Calculated properties

At the HSE06 on r²SCAN geometries level, an In atom (bonded to 5 O; 3.96 Å from the defect) at interstitial H (charge +1; as a hydroxyl; nearest metals Zn at 2.4 Å, In at 2.6 Å, In at 2.8 Å, In at 2.8 Å and In at 3.4 Å) in amorphous oxide of In and Zn in the atomic ratio 2:1 (remark: such values missed their lab check, which had only other elements; a learned potential made the glass; includes a lasting rearrangement of the glass) shows a ¹¹⁵In nuclear quadrupole coupling constant (C_Q) of 189 MHz.
At the LAK on r²SCAN geometries level, an In atom (bonded to 5 O; 3.65 Å from the defect) at two interstitial H from a split H2 (charge 0; as one H on metal and a hydroxyl; the metals nearest to either H are In at 1.7 Å, In at 2.7 Å, In at 2.8 Å, In at 2.9 Å and In at 3.2 Å) in amorphous form of In2O3 (remark: such values missed their lab check, which had only other elements; a learned potential made the glass; includes a lasting rearrangement of the glass) shows a ¹¹⁵In nuclear quadrupole coupling constant (C_Q) of -96 MHz.